| Formula | Symmetry | Case | Theory | N vacancy migration barrier along the lowest-energy path (machine-learning potential) [eV] |
|---|---|---|---|---|
| trigonal LaHf2N3 (lanthanum hafnium nitride) | P-3m1 | ion: N, by: vacancy, directions: 1 | a learned potential (on structures that it relaxed and DFT didn't) | 3.43 |